* Sr3ZnIrO6 (C2/c): r²SCAN elastic constant C44 51.5 GPa, elastic constant C55 68.0 GPa, elastic constant C66 30.0 GPa, elastic constant C15 15.5 GPa, elastic constant C25 -11.6 GPa, elastic constant C35 2.0 GPa
* Li2AgRhF8 (Cmmm): HSE06 theoretical smallest direct gap 2.06 eV
* Y8IrGa2 (C2/m), 193Ir Mössbauer resonance: r²SCAN Ir Mössbauer shift δ (w.r.t. Ir metal) 2.51 mm/s
* TmCuB5O10 (Ibam): HSE06 (remark: 4f levels left out) theoretical E_g 4.40 eV
* hexagonal gadolinium sesquioxide: r²SCAN shear modulus μ 50.0 GPa, E 134 GPa, Poisson's coefficient ν 0.35, mass density 8.48 g cm⁻³, hydrostatic bulk modulus 140 GPa, universal elastic anisotropy index 4.1; vs experiment: Gd2O3 (C-type cubic, Ia-3): bulk modulus 188 GPa (B0' fixed at 4); Gd2O3 (Ia-3): density 7630 kg/m³; Gd2O3 (cubic, Ia-3): Poisson's ratio 0.276 (293 K); Gd2O3 (monoclinic, C2/m): shear modulus 58 GPa (polycrystal, 293 K, zero porosity, read from graph); Gd2O3 (phase not stated): Young's modulus 124 GPa (ceramic, containing about 2% Tb, sintered at 1500 C)
* C10H12ClNO (P-1): r2SCAN+rVV10 energy above the convex hull 180 meV atom⁻¹, cohesive energy per atom 4.76 eV per atom, mass density 1.43 g cm⁻³
* IrGe2 (Pnnm): r²SCAN Im ε_inter at ħω = 0.5 eV 38, Im ε_inter at ħω = 0.75 eV 20, Im ε_inter at ħω = 1 eV 14, Im ε_inter at ħω = 1.25 eV 9.4, Im ε_inter at ħω = 1.5 eV 9.5, Im ε_inter at ħω = 2 eV 9.3
* Zr3Ag2Zn (P4/mmm): r²SCAN mean Bader effective charge Q_B of Zr 1.21 e, mean Bader effective charge Q_B of Ag -1.27 e, mean Bader effective charge Q_B of Zn -1.09 e
* C4H6O3 (P21/c): r2SCAN+rVV10 shifted to the HSE06 gap refractive index at 589 nm for light polarized along b 1.58, n (λ = 589 nm, E at 26° to a) 1.61, 589 nm refractive index for polarization 50° off the c-axis 1.63
* Hf6AlBi2 (P-62m): r²SCAN N(E_F) 0.18 per eV per atom
* Ac2AgIn3 (Cm): r²SCAN E_f -0.57 eV per atom
* ErNi2Ge2 (I4/mmm): r²SCAN N(E_F) 0.60 per eV per atom